- La3AlGe (space group Fmmm): r2SCAN magnetic moment per atom 0.00 μB per atom
- Co8Al (space group I4/mmm): r2SCAN magnetic moment per atom 1.53 μB per atom
- W2B (space group I4/mcm): r2SCAN magnetic moment per atom 0.00 μB per atom
- NaCu3O2 (space group Ibam): r2SCANh magnetic moment per atom 0.00 μB per atom
- Co3Pt7 (space group C2/m): r2SCAN magnetic moment per atom 0.88 μB per atom
- BaNi10P6 (space group Pnma): r2SCAN magnetic moment per atom 0.00 μB per atom
- Cr8WMo7F48 (space group R-3): r2SCAN+U (remark: the magnetic order is undecided) magnetic moment per atom 0.00 μB per atom
- scheelite-type LuVO4 (space group I41/a): r2SCAN magnetic moment per atom 0.00 μB per atom
- delafossite LaCuO2 (space group R-3m): r2SCAN+rVV10 magnetic moment per atom 0.00 μB per atom
- TbNiGe2 (space group Cmcm): r2SCAN (remark: 4f moments left out) magnetic moment per atom 0.00 μB per atom
- BaSrZnWO6 (space group F-43m): HSE06 magnetic moment per atom 0.00 μB per atom
- Ti2Zn2In (space group P4/m): r2SCAN+rVV10 magnetic moment per atom 0.00 μB per atom